At the DFT (r2SCAN) level, Sr7Sc2Ti4V2Sb2O17 in I4/mmm shows a maximum local magnetic moment of 1.83 Bohr magnetons, a Js of 0.00 T, a magnitude of the spin polarization at the Fermi level of 0.00 % and an energy by which FM order is favored over the best competing order of -178 meV per magnetic atom.